First-principles data

the gas-phase dissociation BH2(AsH3) → BH2 + AsH3 | CCSD(T)//ωB97X-D3(BJ) (remark: not checked against measurements; the neutral has a lower form) | 0 K bond dissociation energy 1.04 eV
gas-phase dissociation GeCpCl3 → GeCl3 + Cp | B2GP-PLYP-D3(BJ)//ωB97X-D3(BJ) (remark: not checked against measurements) | 0 K bond dissociation energy 2.70 eV
reaction FeF2(CO)3(g) → FeF2(CO)2(g) + CO(g) | ωB97M-V//ωB97X-D3(BJ) (remark: not checked against measurements) | 0 K bond dissociation energy 0.23 eV
gas-phase dissociation AlMe(OSiH3) → Al(OSiH3) + CH3 | CCSD(T)//ωB97X-D3(BJ) (remark: not checked against measurements) | 0 K bond dissociation energy 1.34 eV
gas-phase dissociation GeMe2Cl2 → GeMe2Cl + Cl | CCSD(T)//ωB97X-D3(BJ) (remark: not checked against measurements) | 0 K bond dissociation energy 4.30 eV
gas-phase SnCl3(NiPr2) fragmenting into SnCl2(NiPr2) and atomic chlorine | B2GP-PLYP-D3(BJ)//ωB97X-D3(BJ) (remark: not checked against measurements) | 0 K bond dissociation energy 3.26 eV
gas-phase MoO2F2 fragmenting into MoO2F and atomic fluorine | PBE0-D3(BJ)//ωB97X-D3(BJ) (remark: not checked against measurements) | 0 K bond dissociation energy 5.54 eV
gas-phase dissociation iPrNH2 → (CH3)2CNH2 + H, parent molecule: isopropylamine | ωB97M-V//ωB97X-D3(BJ) (remark: not checked against measurements) | 0 K bond dissociation energy 3.80 eV
gas-phase dissociation SiBr(NMe2) → Si(NMe2) + Br | CCSD(T)//ωB97X-D3(BJ) (remark: not checked against measurements) | 0 K bond dissociation energy 3.76 eV
gas-phase SiHF2Cl fragmenting into SiF2Cl and atomic hydrogen | r2SCAN-D4//ωB97X-D3(BJ) (remark: not checked against measurements) | 0 K bond dissociation energy 3.91 eV
gas-phase dissociation Zr(OtBu)4 → Zr(OtBu)3 + OtBu | ωB97M-V//ωB97X-D3(BJ) (remark: not checked against measurements) | 0 K bond dissociation energy 5.04 eV
gas-phase SiF3(O2CH) fragmenting into SiF2(O2CH) and atomic fluorine | B2GP-PLYP-D3(BJ)//ωB97X-D3(BJ) (remark: not checked against measurements) | 0 K bond dissociation energy 6.81 eV
gas-phase dissociation AlHEt2 → AlHEt + C2H5 | B2GP-PLYP-D3(BJ)//ωB97X-D3(BJ) (remark: not checked against measurements) | 0 K bond dissociation energy 3.17 eV
gas-phase dissociation SiPh(OMe)3 → SiPh(OMe)2 + OCH3 | B2GP-PLYP-D3(BJ)//ωB97X-D3(BJ) (remark: not checked against measurements) | 0 K bond dissociation energy 5.25 eV
the gas-phase dissociation NbF5(CO) → NbF5 + CO | ωB97M-V//ωB97X-D3(BJ) (remark: not checked against measurements) | 0 K bond dissociation energy 0.31 eV
reaction Ir(SiH3)(CO)2(g) → Ir(CO)2(g) + SiH3(g) | PBE0-D3(BJ)//ωB97X-D3(BJ) (remark: not checked against measurements; includes a large, rough spin-orbit shift) | 0 K bond dissociation energy 2.81 eV